Relaxed structures from a DFT study of interstitial H near the interface of amorphous Al2O3 on ZnO(11-20)

They can include metastable forms and reference structures, such as a clean host or a free molecule. Learned potentials proposed many of the starting structures, and made any amorphous part.

A periodic cell (Al50HO139Zn64, charge +1), relaxed in HSE06:
254
Lattice="11.2082 0 0 0 10.4233 0 0 0 24.4161" pbc="T T T"
Zn 7.553 2.744 0.253
O 3.956 7.204 0.497
O 9.684 1.791 0.554
Zn 3.859 5.203 0.598
O 7.579 10.076 0.596
Zn 9.571 10.252 0.574
O 7.584 4.65 0.695
O 1.883 4.68 0.685
Zn 2.005 7.958 0.738
O 3.799 2.138 0.839
Zn 1.874 2.681 0.76
O 9.498 7.327 0.803
Zn 7.651 7.955 0.808
O 2.022 9.864 0.77
Zn 3.762 0.128 0.948
Zn 9.345 5.294 0.903
O 6.735 2.111 2.198
Zn 10.361 2.554 2.246
Zn 1.056 0.012 2.327
Zn 6.743 0.157 2.31
O 10.426 4.556 2.343
O 4.748 4.683 2.269
Zn 6.664 5.228 2.252
O 6.7 7.231 2.342
Zn 4.845 7.837 2.253
O 4.886 9.829 2.341
O 10.402 9.811 2.324
O 1.057 2.006 2.352
Zn 4.894 2.714 2.401
Zn 1.056 5.262 2.424
O 1.14 7.217 2.394
Zn 10.492 7.852 2.411
O 3.915 1.986 3.946
O 9.493 1.981 3.917
Zn 7.63 2.638 3.863
O 7.602 4.613 3.918
Zn 3.885 5.245 3.944
O 3.922 7.225 3.897
O 7.629 9.808 3.901
Zn 9.498 0 3.954
Zn 2.033 2.59 3.966
O 2.03 4.575 3.97
Zn 9.479 5.184 3.979
O 9.506 7.17 3.975
Zn 7.636 7.819 3.962
Zn 2.054 7.851 4.002
O 2.037 9.826 3.967
Zn 3.916 10.422 3.972
O 6.721 1.962 5.514
Zn 10.438 2.565 5.546
Zn 6.699 5.19 5.548
Zn 4.846 7.796 5.55
Zn 6.721 10.402 5.543
O 1.105 1.954 5.588
Zn 4.851 2.587 5.572
O 10.438 4.546 5.58
O 4.823 4.572 5.55
Zn 1.097 5.177 5.601
O 1.113 7.161 5.601
O 6.71 7.172 5.584
Zn 10.445 7.78 5.59
O 4.849 9.775 5.577
O 10.438 9.765 5.574
Zn 1.099 10.397 5.592
Zn 7.661 2.539 7.142
O 3.923 1.93 7.187
O 9.53 1.909 7.186
Zn 2.049 2.548 7.209
O 2.036 4.529 7.213
O 7.642 4.521 7.153
Zn 9.516 5.135 7.217
Zn 3.902 5.159 7.186
O 3.917 7.142 7.176
O 9.518 7.119 7.206
Zn 2.044 7.76 7.223
Zn 7.651 7.755 7.204
O 2.041 9.742 7.205
O 7.653 9.734 7.157
Zn 3.911 10.37 7.196
Zn 9.524 10.35 7.221
O 6.748 1.886 8.785
Zn 4.88 2.524 8.796
Zn 10.472 2.489 8.807
O 4.834 4.508 8.812
O 10.45 4.47 8.834
Zn 1.108 5.105 8.848
Zn 6.707 5.12 8.763
O 6.719 7.101 8.843
Zn 4.854 7.746 8.791
Zn 10.464 7.719 8.811
O 4.85 9.724 8.818
Zn 1.115 10.343 8.831
Zn 6.729 10.327 8.781
O 1.146 1.904 8.856
O 1.126 7.093 8.857
O 10.459 9.699 8.853
O 7.652 4.461 10.348
O 9.575 1.796 10.447
O 3.977 1.89 10.427
Zn 7.718 2.483 10.371
Zn 3.905 5.107 10.43
O 9.542 7.028 10.416
O 3.947 7.095 10.424
Zn 2.073 7.708 10.447
O 7.693 9.626 10.355
O 2.035 9.676 10.433
Zn 3.897 10.327 10.429
Zn 2.106 2.508 10.466
O 2.03 4.501 10.484
Zn 9.533 5.033 10.483
Zn 7.677 7.655 10.451
Zn 9.566 10.224 10.537
O 6.781 1.786 12.04
Zn 10.603 2.326 12.025
Zn 6.801 5.037 12.03
O 4.924 9.701 12.042
Zn 6.819 10.191 12.001
O 1.287 1.742 12.132
Zn 4.867 2.44 12.094
O 10.49 4.3 12.093
O 4.891 4.468 12.085
Zn 10.418 7.567 12.074
Zn 4.858 7.688 12.06
Zn 1.125 5.044 12.2
O 1.161 7.112 12.214
O 10.457 9.552 12.239
Zn 1.149 10.189 12.152
O 6.719 7.032 12.254
O 7.978 4.061 13.183
O 9.193 6.46 13.226
O 3.672 6.723 13.347
O 7.964 9.264 13.275
O 2.608 9.368 13.255
O 3.714 1.541 13.435
Al 7.727 2.373 13.444
O 2.449 4.113 13.355
O 9.281 1.479 13.453
Al 3.976 4.977 13.567
Al 7.836 7.527 13.605
Al 2.216 7.702 13.551
Al 4.098 10.253 13.594
Al 2.151 2.364 13.694
Al 9.633 4.763 13.665
Al 9.544 9.912 13.936
O 0.558 2.808 14.363
O 0.163 5.487 14.361
O 11.079 0.205 14.646
O 5.338 9.759 14.737
O 6.684 1.881 14.794
O 4.887 4.18 14.844
Al 10.375 1.897 14.876
O 9.849 8.295 14.854
O 9.522 3.65 15.111
Al 11.064 7.023 15.133
O 1.306 8.048 15.084
Al 1.227 4.28 15.303
O 7.449 7.274 15.345
H 4.984 8.163 15.285
Al 6.744 0.169 15.4
O 8.51 10.377 15.554
O 2.661 5.465 15.657
Al 0.97 9.798 15.75
O 2.484 2.931 15.792
O 4.828 7.33 15.799
O 2.444 0.239 15.89
Al 6.111 3.147 15.936
Al 3.743 4.122 16.234
O 6.878 4.759 16.237
Al 8.9 7.744 16.308
Al 6.238 6.374 16.393
O 10.137 1.776 16.641
O 10.263 6.625 16.651
Al 9.985 3.533 16.814
Al 3.341 6.71 16.789
Al 3.085 1.535 16.916
O 0.362 4.344 16.909
O 4.625 2.723 16.97
O 6.323 0.065 17.121
Al 9.433 0.14 17.116
O 11.066 9.687 17.23
O 7.264 2.675 17.323
O 4.545 5.438 17.394
O 1.751 6.843 17.697
O 8.627 8.789 17.672
Al 5.025 9.433 17.836
Al 7.427 4.456 17.883
Al 0.185 5.949 17.985
O 7.083 6.628 17.953
O 3.914 8.037 18.015
O 3.974 0.323 18.075
O 9.175 4.421 18.137
Al 7.049 1.261 18.292
O 2.041 1.661 18.452
O 8.682 0.719 18.657
O 2.778 4.217 18.809
Al 7.52 8.089 18.867
Al 11.168 9.052 18.892
Al 4.512 4.506 18.964
Al 2.492 7.736 19.028
Al 1.292 3.144 19.093
O 10.694 7.347 19.114
O 6.257 4.159 19.191
Al 2.772 0.302 19.331
O 6.1 9.156 19.25
O 1.714 9.288 19.273
O 10.851 2.463 19.382
O 0.39 4.819 19.412
Al 9.952 4.002 19.748
O 6.3 1.516 19.958
Al 9.698 1.306 20.094
O 10.45 10.005 20.186
O 8.63 2.816 20.285
O 2.315 6.753 20.406
Al 6.97 3.184 20.531
O 8.13 7.756 20.471
Al 2.364 4.889 20.609
Al 9.79 7.014 20.635
Al 5.725 10.342 20.551
O 4.221 4.786 20.712
O 3.921 10.377 20.725
O 1.82 3.107 20.841
O 9.464 5.285 20.883
O 11.059 7.687 21.722
O 6.878 4.447 21.779
O 6.686 9.705 21.872
O 1.405 0.242 21.982
O 10.135 1.22 21.957
Al 10.903 9.993 21.951
Al 5.282 5.135 22.066
O 5.457 6.896 22.12
Al 1.635 7.175 22.072
Al 7.109 7.827 22.114
Al 1.674 2.049 22.185
O 1.825 5.363 22.272
Al 3.139 10.173 22.395
Al 8.666 5 22.492
O 2.947 8.338 22.529
O 3.303 1.633 22.743
O 8.508 6.851 22.748
O 8.794 3.355 23.074
Al 10.127 2.327 23.346
Al 4.592 7.969 23.403
O 10.208 9.271 23.422
O 0.68 2.828 23.456
O 4.628 4.215 23.456
Al 10.26 7.414 23.526
O 6.14 1.612 23.63
O 10.325 5.375 23.553
O 4.54 9.854 23.586
Al 6.382 10.197 23.631
Al 4.576 2.443 23.674
Al 0.871 5.159 23.708
O 6.4 8.272 23.802
O 0.902 7.044 23.858

A periodic cell (Al100HO278Zn128, charge +1), relaxed in HSE06:
507
Lattice="11.2082 10.4233 0 -11.2082 10.4233 0 0 0 24.4161" pbc="T T T"
Zn 7.54 13.178 0.246
Zn -3.669 13.132 0.263
O -7.267 7.188 0.508
O 3.956 7.195 0.494
O -1.484 1.763 0.551
Zn 3.858 5.191 0.582
O -3.65 10.069 0.587
O 7.574 10.062 0.597
Zn -1.659 10.241 0.592
Zn 9.572 10.229 0.556
O -1.576 12.207 0.575
Zn 3.832 15.611 0.624
Zn 1.865 2.675 0.744
O -3.632 4.645 0.723
O 1.879 4.679 0.677
Zn 2.004 7.95 0.747
O -3.649 15.043 0.694
O -1.718 7.315 0.827
Zn -3.567 7.946 0.815
Zn 7.634 7.943 0.802
O -9.203 9.842 0.788
O 2.015 9.853 0.795
O -7.422 12.545 0.806
Zn 1.866 13.071 0.797
O 1.865 15.067 0.754
O -1.734 17.732 0.791
Zn 1.99 18.364 0.758
Zn -1.871 5.284 0.917
Zn -7.463 10.534 0.915
O 3.793 12.542 0.869
Zn -1.891 15.694 0.895
Zn 3.758 10.533 0.958
Zn -0.847 2.545 2.246
O -4.493 12.523 2.198
O 6.732 12.53 2.202
Zn -4.558 15.64 2.249
O 1.06 2.006 2.347
O 4.732 4.673 2.26
Zn -4.559 5.229 2.271
O 6.69 7.22 2.34
Zn -6.376 7.833 2.256
Zn 4.837 7.829 2.255
O -6.341 9.825 2.323
O -0.82 9.805 2.339
O 10.389 9.797 2.318
Zn -10.168 10.434 2.333
Zn 1.043 10.422 2.349
Zn -4.482 10.568 2.304
Zn 6.74 10.577 2.309
Zn -0.865 12.971 2.254
O -0.806 14.973 2.348
O 4.738 15.1 2.293
O -0.785 4.547 2.353
Zn 1.052 5.255 2.42
O -4.519 7.231 2.353
O 1.135 7.212 2.402
Zn -0.722 7.848 2.428
O 4.884 9.82 2.353
O 1.034 12.413 2.386
Zn -6.334 13.126 2.378
Zn 4.893 13.134 2.42
O 1.123 17.629 2.417
Zn -0.733 18.261 2.398
Zn 1.032 15.676 2.468
O -1.717 1.978 3.917
O -3.61 4.613 3.93
Zn 3.878 5.242 3.94
O -7.297 7.227 3.903
O 3.917 7.223 3.901
O -3.593 9.809 3.901
O 7.62 9.807 3.902
Zn 9.49 10.419 3.949
O -7.303 12.412 3.934
O -1.732 12.405 3.927
Zn -3.596 13.058 3.861
Zn 7.628 13.062 3.867
O -3.623 15.033 3.916
Zn 2.025 2.593 3.965
O 2.022 4.578 3.972
Zn -1.733 5.184 3.987
O -1.71 7.169 3.99
Zn -3.58 7.821 3.971
Zn 2.049 7.847 4.012
Zn 7.625 7.818 3.96
O -9.184 9.829 3.97
O 2.032 9.82 3.983
Zn -7.305 10.424 3.955
Zn -1.724 10.425 3.967
Zn 3.91 10.419 3.982
O 3.908 12.406 3.962
Zn 2.026 13.009 3.986
O 2.022 14.992 3.999
Zn -1.747 15.607 3.984
Zn 3.873 15.67 3.963
O -1.714 17.592 3.973
Zn 2.044 18.279 4.013
Zn -0.777 2.571 5.549
Zn -4.497 10.407 5.549
Zn 6.715 10.407 5.546
O -4.499 12.391 5.513
O 6.719 12.391 5.518
Zn -4.519 15.619 5.55
O 1.1 1.965 5.59
O -0.775 4.552 5.588
O 4.812 4.58 5.55
Zn -4.513 5.198 5.559
Zn 1.092 5.181 5.608
O -4.504 7.179 5.593
O 1.108 7.165 5.611
O 6.704 7.177 5.584
Zn -6.369 7.803 5.554
Zn -0.769 7.786 5.602
Zn 4.839 7.799 5.556
O -6.369 9.782 5.557
O -0.779 9.769 5.582
O 4.844 9.778 5.586
O 10.427 9.772 5.572
Zn -10.122 10.407 5.593
Zn 1.091 10.398 5.607
O 1.096 12.378 5.605
Zn -6.367 13.018 5.561
Zn -0.778 12.993 5.55
Zn 4.848 13.015 5.584
O -0.779 14.975 5.58
O 4.821 14.999 5.562
Zn 1.087 15.608 5.624
O 1.105 17.591 5.611
Zn -0.77 18.21 5.585
Zn -3.554 12.972 7.14
Zn 7.659 12.974 7.147
O -3.572 14.954 7.148
O -1.679 1.922 7.189
Zn 2.039 2.563 7.217
O -3.568 4.532 7.159
O 2.029 4.544 7.222
Zn -1.694 5.146 7.228
Zn 3.896 5.17 7.194
O -1.695 7.131 7.216
O -7.296 7.151 7.178
O 3.914 7.153 7.184
Zn -3.562 7.77 7.215
Zn 2.04 7.766 7.237
Zn 7.649 7.764 7.205
O -3.563 9.748 7.162
O 2.038 9.748 7.214
O 7.649 9.743 7.154
O -9.179 9.757 7.201
Zn -7.309 10.388 7.171
Zn -1.692 10.36 7.233
Zn 3.909 10.375 7.21
Zn 9.517 10.362 7.224
O -1.684 12.342 7.186
O -7.295 12.37 7.174
O 3.922 12.358 7.196
Zn 2.048 12.978 7.221
O 2.035 14.958 7.225
Zn -1.698 15.568 7.221
Zn 3.899 15.593 7.198
O -1.694 17.552 7.201
Zn 2.041 18.199 7.233
Zn -0.743 2.506 8.819
O -0.763 4.489 8.844
O 4.83 4.531 8.818
Zn -4.501 5.142 8.77
O 6.725 7.117 8.843
Zn -0.747 7.734 8.824
Zn -6.358 7.763 8.798
Zn 4.858 7.754 8.802
O -6.368 9.738 8.773
O 4.856 9.733 8.824
Zn -4.489 10.341 8.8
Zn 6.734 10.338 8.786
Zn -10.112 10.366 8.826
Zn 1.111 10.351 8.844
O -4.469 12.325 8.775
O 6.751 12.321 8.787
Zn -0.735 12.925 8.805
Zn -6.334 12.97 8.783
Zn 4.885 12.959 8.802
O -0.755 14.906 8.829
O 4.837 14.942 8.816
Zn -4.502 15.559 8.763
Zn -0.741 18.158 8.804
O 1.141 1.927 8.862
Zn 1.106 5.116 8.868
O -4.491 7.121 8.852
O 1.125 7.106 8.871
O -0.755 9.713 8.858
O 10.445 9.714 8.853
O 1.147 12.335 8.863
Zn 1.108 15.545 8.86
O 1.128 17.53 8.861
O -3.562 4.477 10.35
O -3.552 14.894 10.334
O -7.264 7.102 10.422
O -1.675 7.054 10.424
O 3.958 7.108 10.437
O 7.695 9.645 10.356
O -9.2 9.697 10.418
O -3.537 9.665 10.379
O 2.056 9.692 10.431
Zn 3.917 10.339 10.447
Zn -7.343 10.358 10.366
O -1.628 12.237 10.437
O -7.241 12.344 10.403
O 3.988 12.327 10.432
Zn -3.492 12.912 10.365
Zn 7.72 12.923 10.378
Zn 3.909 15.548 10.435
O -1.655 17.464 10.402
O -1.635 1.81 10.451
Zn 2.094 2.519 10.495
O 2.029 4.519 10.501
Zn -1.683 5.059 10.496
Zn 3.906 5.117 10.452
Zn -3.541 7.699 10.466
Zn 2.082 7.723 10.46
Zn 7.688 7.671 10.46
Zn -1.66 10.241 10.548
Zn 2.118 12.941 10.467
O 2.04 14.93 10.485
Zn -1.674 15.471 10.483
Zn 2.079 18.156 10.457
Zn 9.57 10.237 10.558
O -6.328 9.709 11.917
Zn -0.61 2.342 12.045
Zn -4.424 5.069 12.026
Zn 6.824 10.216 12.005
O -4.413 12.232 12.028
O 6.77 12.238 12.041
Zn -0.584 12.769 12.005
Zn -4.403 15.481 12.02
O 1.275 1.748 12.147
O -0.723 4.321 12.094
Zn -0.784 7.593 12.083
Zn -6.376 7.723 12.076
Zn 4.893 7.697 12.072
O 4.934 9.717 12.064
Zn -4.433 10.196 12.079
O 1.311 12.204 12.142
Zn -6.331 12.871 12.077
Zn 4.866 12.901 12.102
O -0.687 14.74 12.076
O -6.311 14.902 12.108
O 4.872 14.926 12.102
Zn -0.751 18.009 12.051
Zn 1.126 5.056 12.227
O 6.757 7.046 12.231
O -4.506 7.058 12.25
O 1.173 7.136 12.225
O -0.7 9.581 12.209
Zn -10.065 10.196 12.165
Zn 1.181 10.226 12.151
Zn 1.144 15.496 12.193
O 1.195 17.542 12.208
O -0.762 19.978 12.256
O -3.194 14.519 13.145
O -3.243 4.102 13.175
O -2.018 6.482 13.214
O -3.146 9.253 13.208
O -8.595 9.366 13.234
O -1.955 16.912 13.2
O 3.686 6.725 13.342
O 7.939 9.274 13.273
O 2.627 9.397 13.256
O 2.444 4.119 13.382
O -1.891 11.923 13.422
O 9.257 11.948 13.438
O -7.501 11.986 13.385
O 3.722 12.001 13.438
Al -3.445 12.831 13.416
Al 7.712 12.84 13.442
O 2.443 14.601 13.41
O 3.698 17.199 13.408
Al 2.251 7.729 13.542
Al -7.096 10.273 13.507
Al 3.975 4.978 13.595
Al 7.881 7.531 13.615
Al -3.375 7.55 13.58
Al 4.108 10.29 13.617
Al -1.54 15.21 13.645
Al 3.984 15.457 13.604
Al 2.202 18.14 13.598
Al 2.149 2.353 13.747
Al -1.586 4.793 13.661
Al 2.166 12.826 13.724
Al -1.602 9.924 13.899
Al 9.484 9.905 13.988
O 0.184 5.504 14.347
O 0.527 2.82 14.354
O -5.684 9.93 14.419
O 0.578 13.279 14.374
O 0.16 15.964 14.372
O -0.197 0.214 14.649
O -0.074 10.66 14.612
O -1.244 8.321 14.818
O 5.335 9.817 14.776
O -4.459 12.349 14.767
Al -0.804 12.338 14.848
O 6.672 12.385 14.803
Al -0.87 1.918 14.872
O -6.325 14.624 14.895
O 4.912 14.649 14.851
O -1.541 18.714 14.945
O 1.174 18.513 15.044
O -1.708 3.697 15.113
Al -0.06 7.038 15.135
O 1.391 8.063 15.105
O -1.683 14.084 15.076
Al -0.28 17.482 15.153
Al 1.221 4.277 15.292
O 7.39 7.116 15.26
O -3.686 7.347 15.337
H 4.983 8.108 15.281
Al -4.408 10.605 15.343
Al 1.29 14.792 15.271
Al 6.722 10.684 15.42
O -2.629 10.377 15.523
O 8.478 10.474 15.55
O 2.657 5.45 15.692
Al -10.27 9.818 15.716
Al 1.013 9.83 15.731
O -8.804 10.707 15.723
O 2.744 15.983 15.689
O 2.472 2.91 15.757
O 4.807 7.278 15.774
O 2.513 13.419 15.797
O 2.467 10.729 15.87
Al -5.152 13.512 15.905
Al 6.144 13.669 15.949
O -4.352 4.884 16.246
Al 3.702 4.095 16.29
O -6.27 7.681 16.323
Al -2.213 7.813 16.26
Al 3.781 14.593 16.25
Al 6.21 6.296 16.408
Al -4.904 6.551 16.415
O -4.347 15.08 16.39
Al -2.518 18.039 16.458
O -1.075 1.816 16.64
O -0.882 6.664 16.64
O -1.032 12.228 16.621
Al -1.147 13.992 16.75
O -1.045 16.998 16.679
Al -1.248 3.567 16.815
Al 3.356 6.719 16.785
Al -8.091 11.865 16.847
O 0.357 4.356 16.904
Al 3.11 12.011 16.915
O -6.614 13.077 16.937
O 0.399 14.82 16.858
O -4.89 10.306 17.008
O 4.652 13.159 16.964
Al 3.425 17.152 16.988
Al -1.734 10.603 17.096
O 6.344 10.562 17.149
Al 9.446 10.587 17.099
O -0.101 9.716 17.212
O -0.092 20.182 17.229
O -4.041 12.826 17.286
O 7.302 13.219 17.328
O 4.587 5.457 17.416
O 4.519 15.788 17.481
Al -6.208 9.082 17.607
O 1.784 6.853 17.706
O 7.179 7.007 17.729
O -2.494 8.78 17.672
O 8.774 8.898 17.709
O 1.71 17.256 17.718
Al 5.054 9.474 17.839
Al -3.769 4.63 17.906
O -7.269 10.469 17.857
Al -3.766 14.436 17.889
Al 0.218 5.947 17.977
O -4.026 6.599 17.998
O 3.948 8.067 18.008
Al 0.161 16.362 17.966
O 3.974 10.768 18.068
O -2.065 14.688 18.102
O -1.994 4.483 18.164
Al -4.234 11.405 18.267
Al 7.068 11.792 18.281
O -7.342 7.875 18.424
O -9.075 11.983 18.426
O 2.058 12.133 18.465
O -2.528 11.094 18.646
O 8.685 11.216 18.649
O 2.811 4.136 18.679
Al -3.615 8.097 18.862
Al 7.581 8.28 18.878
Al -0.033 9.054 18.87
Al -0.119 19.473 18.861
Al 4.516 4.482 18.953
Al 2.521 7.772 19.019
O 2.769 14.648 18.97
Al 4.518 14.921 19.042
Al 1.367 3.047 19.052
O -0.475 7.338 19.116
O -5.054 9.134 19.145
O -0.537 17.754 19.121
Al -8.384 10.532 19.194
Al 1.272 13.58 19.165
O -4.96 14.478 19.182
O 6.29 14.64 19.227
Al 2.34 18.059 19.159
O -9.585 9.227 19.326
O 6.115 9.243 19.272
O 1.724 9.314 19.264
Al 2.776 10.756 19.321
O 0.282 15.189 19.348
O -0.314 2.462 19.36
O 0.493 4.818 19.428
O -0.355 12.822 19.454
Al -1.189 4.018 19.748
Al -1.296 14.357 19.733
O -4.946 11.827 19.933
O 6.324 12.007 19.971
Al -1.532 11.673 20.106
Al 9.711 11.75 20.08
O -0.761 9.968 20.191
O 10.402 9.999 20.194
O -2.523 2.857 20.306
O -2.623 13.172 20.275
O 2.314 6.78 20.389
Al 2.271 4.906 20.539
O -3.043 7.757 20.483
O 8.123 7.765 20.465
Al -5.521 10.217 20.485
Al -4.29 13.484 20.544
Al 7.021 13.657 20.533
O 2.195 17.047 20.508
Al -1.383 7.031 20.633
Al 5.732 10.415 20.565
Al -1.441 17.38 20.624
O 4.164 4.806 20.663
O -7.311 10.281 20.66
O 3.922 10.423 20.731
O 1.856 3.091 20.802
O 4.275 15.134 20.815
Al 2.445 15.239 20.762
O -1.665 5.298 20.904
O 1.764 13.523 20.927
O -1.812 15.654 20.855
O -0.136 7.737 21.73
O -4.268 4.467 21.816
O -4.561 9.647 21.847
O -4.396 14.786 21.761
O -0.189 17.985 21.756
O 6.676 9.72 21.874
Al -0.325 20.44 21.946
O -1.066 1.242 21.951
Al 5.236 5.11 22.026
Al -0.311 9.935 21.961
O -9.822 10.649 22.008
O 1.394 10.633 22.016
O -1.099 11.587 21.981
Al 1.695 2.032 22.147
O -5.746 6.872 22.142
O 5.449 6.87 22.113
Al 1.641 7.185 22.059
Al -4.098 7.807 22.12
Al 7.096 7.812 22.097
Al 5.338 15.535 22.142
Al 1.599 17.526 22.149
O 1.781 5.368 22.229
Al 1.635 12.431 22.241
Al -8.084 10.131 22.341
Al 3.142 10.17 22.396
O 1.907 15.721 22.426
Al -2.5 5.004 22.498
O -8.291 8.296 22.537
O 2.961 8.334 22.52
Al -2.591 15.373 22.468
O -7.883 12.02 22.685
O -2.744 17.217 22.738
O -2.694 6.847 22.768
O 3.282 12.048 22.78
O -2.386 3.367 23.115
O -2.448 13.737 23.059
Al -1.055 2.327 23.352
O 0.709 2.825 23.429
Al -6.633 7.945 23.405
Al 4.592 7.957 23.396
Al -1.116 12.711 23.357
O -6.624 14.62 23.426
O -1.027 19.668 23.389
O -1.01 9.254 23.457
O 0.645 13.198 23.516
O 4.674 14.618 23.524
Al -0.979 17.796 23.508
O -0.876 5.385 23.573
Al -0.951 7.409 23.553
O -6.691 9.826 23.559
O 4.536 9.847 23.597
Al -4.848 10.172 23.61
Al 6.379 10.189 23.632
O -5.08 12.01 23.613
O 6.135 12.027 23.643
Al -6.643 12.844 23.639
O -0.903 15.749 23.557
Al 0.879 5.164 23.696
Al 4.568 12.848 23.704
O -4.82 8.258 23.812
O 6.397 8.263 23.784
Al 0.846 15.54 23.782
O 0.914 7.046 23.854
O 0.865 17.432 23.911
